Computed values

Crystal, Space group, measured, Theory, Remark, Result
Ga4Al3As7, P1, -, TPSSh, -, theoretical largest eigenvalue gap in the neighborhood of the Fermi level 1.973 eV; theoretical E_gap (HOMO-LUMO) 1.973 eV
K4AgAuBr10, P4mm, -, GGA-PBEsol, doubtful: the gap is so narrow that the bands may be inverted, reciprocal of the direction-averaged inverse hole effective mass 0.261 m_e
ScRh3Si7, R-3c, "a = 7.506, c = 19.691 Å (X-ray diffraction)", r²SCAN, -, unit-cell parameter a 7.528 Å; unit-cell parameter c 19.63 Å
Cu2HgSiS4, Pmn21, -, evGW0@r2SCAN, -, theoretical electronic band gap 1.3 eV